Simulation summary

NH$_{3}$(ads) → NH$_{2}$(ads) + H(ads) on Mo(110) at a Br precoverage of 6.2 nm⁻², slab cell with a surface area of 1.12 nm²; harmonic transition-state theory on rev-vdW-DF2 (remark: this method missed its lab check on clean surfaces' barriers); base-10 logarithm of the forward reaction rate constant in s⁻¹ at 200 °C 3.6; base-10 logarithm of the forward reaction rate constant in s⁻¹ at 300 °C 5.2; base-10 logarithm of the forward reaction rate constant in s⁻¹ at 400 °C 6.3; log10 of the backward rate constant in site⁻¹ s⁻¹ at 300 °C and unit coverages -0.4